Calculated properties

compound  symmetry  case  functional  volume [Å³/atom]
InGaZnO4  R3m  -4.5% uniaxial strain along [11-20]  LC-ωPBE  11